[B3LYP-D4/C-PCM with 12 explicit outer waters] aqueous [Ir(C2H8N2)(H2O)4]³⁺, octahedral, singlet, ligand bound by 2 amine N; ligand, in any protonation state: ethylenediamine: average Ir–N(amino) bond distance = 2.056 Å, average Ir–O distance to the coordinated water molecules = 2.100 Å, count of donated hydrogen bonds to outer-sphere water = 11, number of H-bonds accepted by the solute from the outer waters = 2